First-principles data

monoclinic K5Y2Si4O13F in P2_1/m, P_Si, crystallographic site 2e at (0.21, 0.25, 0.08), synthesis conditions most favoring the defect | r2SCAN with HSE06 band edges | energy of formation for net charge +1 with the electron chemical potential at the VBM -3.04 eV | energy of formation for net charge -1 with the electron chemical potential at the VBM 6.33 eV
ZnAlPSe in R3m, F on Se's site, in the growth that favours it most | r2SCAN with HSE06 band edges | energy of formation for net charge +1 with the electron chemical potential at the VBM 0.20 eV | energy of formation for net charge 0 with the electron chemical potential at the VBM 2.55 eV | energy of formation for net charge -1 with the electron chemical potential at the VBM 4.19 eV | energy of formation for net charge -2 with the electron chemical potential at the VBM 7.30 eV | energy of formation for net charge -3 with the electron chemical potential at the VBM 10.56 eV
tetragonal LuTaO4 in I4_1/a, Mg_Lu, at the allowed chemical potentials that minimize its formation energy | r2SCAN with HSE06 band edges | energy of formation for net charge +1 with the electron chemical potential at the VBM 1.35 eV | energy of formation for net charge -1 with the electron chemical potential at the VBM 3.37 eV
monoclinic SiSe2 in P2_1/c, Se_i, at the allowed chemical potentials that minimize its formation energy | r2SCAN+rVV10 with HSE06 band edges (remark: further charges may be stable) | energy of formation for net charge +2 with the electron chemical potential at the VBM 0.48 eV | energy of formation for net charge +1 with the electron chemical potential at the VBM 0.37 eV | energy of formation for net charge 0 with the electron chemical potential at the VBM 0.88 eV | energy of formation for net charge -1 with the electron chemical potential at the VBM 3.88 eV | energy of formation for net charge -2 with the electron chemical potential at the VBM 6.79 eV